SrCaHf2O6 (Imm2), neutral H interstitial, 30-atom cell by r2SCAN => greatest distance moved by any host atom 0.341 Å
Mg4SnSiO8 (P3m1), neutral tin self-interstitial, simulation box of 42 atoms by HSE06 => greatest distance moved by any host atom 2.489 Å